Simulation summary

compound, symmetry, case, method, remark, result
gaseous Si(iBu)F3, -, name: trifluoro(isobutyl)silane, G0W0@ωB97X-D3(BJ)//ωB97X-D3(BJ), -, "binding energy of occupied level 1 (counted from the highest, with levels of like energy grouped) 11.8 eV; binding energy of occupied level 2 (counted from the highest, with levels of like energy grouped) 12.4 eV; binding energy of occupied level 3 (counted from the highest, with levels of like energy grouped) 12.4 eV; binding energy of occupied level 4 (counted from the highest, with levels of like energy grouped) 13.2 eV; binding energy of occupied level 5 (counted from the highest, with levels of like energy grouped) 14.1 eV; binding energy of occupied level 6 (counted from the highest, with levels of like energy grouped) 14.2 eV"
tantalum nitride, "P-6m2, no. 187", "I_i diffusion, ground state I_N with the N atom pushed out, fast direction lying in (001), p(HI) = p(H2) = 1 bar, infinite dilution, compound formation suppressed", PBEsol + harmonic transition-state theory on rescaled r2SCAN geometries and vibrations, "not checked against measurements; the small cell strains the interstitial, raising its energy; the small cell strains the saddle, raising its energy; one saddle of the network is mostly a move of host atoms, with an assumed prefactor; a lower path may have been missed", log10 of the permeability in atoms/(m s) (100 °C) -265.5; log10 of the permeability in atoms/(m s) (400 °C) -139.8; log10 of the permeability in atoms/(m s) (800 °C) -81.5
rutile tin dioxide, "P42/mnm, no. 136", "Ca_Sn defect, charge +1, spin 3/2, about Cs symmetry, nucleus: Sn with 6 O at 1.97 to 2.14 Å, 2.14 Å from the atom with the most spin", DD-PBE0 on HSE06 geometries, the ground state is unsure, net spin on the atom (in its Voronoi cell) -0.006 electrons
a-In2O3, -, "In atom (bonded to 6 O; 3.62 Å from the defect) at interstitial H (charge -1; as a hydroxyl; nearest metals In at 2.6 Å, In at 2.7 Å, In at 2.7 Å, In at 2.7 Å and In at 2.9 Å)", LAK on r2SCAN geometries, "such values missed their lab check, which had only other elements; a learned potential made the glass; it may ionize in a larger cell; metals trap two of the electrons, and in HSE06 such forms are almost never as stable as charge +1", quadrupole coupling C_Q of ¹¹⁵In -317 MHz
the reaction SiCl2CH3* → CH3* + SiCl2* on Sc/Si-terminated ScSi(010) (axes c < a < b), -, -, RPBE//rev-vdW-DF2, "only an estimate, as no saddle converged", activation barrier from the adsorbed reactant 0.82 eV
chlorine-assisted abstraction Si2H6* + Cl* → SiH3SiH2* + HCl* on Ir(111) precovered with 7.8 Cl per nm², -, 1.03 nm² surface supercell, harmonic transition-state theory on rev-vdW-DF2, "this method missed its lab check on clean surfaces' barriers; a bond is so stretched that an adsorbate may be little more than its pieces; the layer rearranges into a higher form than its reference, and a lower one may exist; the search may have missed a lower arrangement of the layer; no saddle was found on the path; may be too fast, as any rise to the separated fragments isn't counted", "log10 of the backward rate constant in s⁻¹ (300 °C, per site at unit coverages) 1.8"
"TiN(111), with a full layer of NH in the places of the next N", -, "reaction N-H* + ZnEt2 → N-ZnEt* + C2H6 (first ligand exchange), 0.93 nm² cell", r2SCAN+rVV10, -, H-C distance at the transition state (a bond that the reaction forms) 1.47 Å; Zn-N distance at the transition state (a bond that the reaction forms) 2.95 Å; N-H distance at the transition state (a bond that the reaction breaks) 1.24 Å; Zn-C distance at the transition state (a bond that the reaction breaks) 2.23 Å; lower bound on the transition state's imaginary frequency 985 cm-1
SiO2 layer on Si0.75Ge0.25(110) strained to match silicon in-plane, -, "Si dangling bond (backed by three Si, a centre of the Pb family) near the interface, 0.7 Å into the Si0.75Ge0.25 from interface 2, total charge 0, reaction: Si• + H2O → Si-OH + H", r2SCAN+rVV10 + transition-state theory with a kT/h prefactor, "one path at one site in one model; the bonds that change differ from those named; the released atom ends up bonded, not free; the products have a lower arrangement; not checked against measurements", log10 of the zero-point-corrected reverse rate per second (at 125 °C) 6.1; log10 of the zero-point-corrected reverse rate per second (at 400 °C) 9.1
Ta, Im-3m, interstitial O next to a vacancy of Ta, PBEsol + defect scattering theory, -, residual resistivity in the dilute limit 7.54 μΩ cm per at.%
bare 4H-SiC(11-20), -, "recoil ejection of C from the surface, C recoil perpendicular to and away from the surface, site 1.56 Å below the outermost atom, 4 C–Si surface bonds, cell area 1.07 nm², 0 K", r2SCAN molecular dynamics, "not checked against measurements; it probably has to squeeze past another atom; a weaker kick sends it skimming sideways, and might free it in the end; from the kinematics of one elastic head-on hit from behind, so not a sputtering threshold", minimum He ion energy to give the threshold recoil 23.1 eV; minimum Ne ion energy to give the threshold recoil 18.5 eV; minimum Ar ion energy to give the threshold recoil 24.3 eV; minimum Kr ion energy to give the threshold recoil 39.5 eV; minimum Xe ion energy to give the threshold recoil 56.3 eV; minimum electron energy to give the threshold recoil 87.3 keV
α-cristobalite SiO2(101) at a hydroxyl coverage of 4.9 nm⁻² (one OH per silanol Si), -, "reaction O-SnCl3* + NH3 → O-SnCl2(NH2)* + HCl (co-reactant's ligand exchange; following O-H* + SnCl4 → O-SnCl3* + HCl; the grafted Sn is bonded to one O of the surface), 1.63 nm² surface cell", transition-state theory on HSE06-D3(BJ)//r2SCAN+rVV10 with a CCSD(T) cluster correction, r2SCAN+rVV10 missed its lab check on barriers; a lower path may exist; the products lie above the transition state, "log10 of the rate of crossing the barrier in s⁻¹ (from the gas at 1 Torr, per free site, 400 °C) 0.8; log10 of the rate constant of crossing the barrier in s⁻¹ (from the adsorbed state, 100 °C) -5.6; log10 of the rate constant of crossing the barrier in s⁻¹ (from the adsorbed state, 200 °C) -1.9; log10 of the rate constant of crossing the barrier in s⁻¹ (from the adsorbed state, 300 °C) 0.5; log10 of the rate constant of crossing the barrier in s⁻¹ (from the adsorbed state, 400 °C) 2.2"
a free-standing (111) film of 6 cation layers cut from polar orthorhombic (Pca21) Hf0.5Zr0.5O2, -, "polar axis c, Hf and Zr in alternate planes, 1×2 cell, with 2 × (OH⁻ added on the positive face and H⁺ added on the negative face), doped with 1 Si for Hf per 91 Å² cell, dopants in the middle layers", r2SCAN+rVV10, not checked against measurements; sensitive to the arrangement of H; the k-mesh can miss a band edge, ionisation energy (polarization's positive face) 6.58 eV; ionisation energy (polarization's negative face) 5.94 eV; electron affinity (polarization's positive face) 2.58 eV; electron affinity (polarization's negative face) 1.94 eV; computed band gap (counting any surface states) 4.0 eV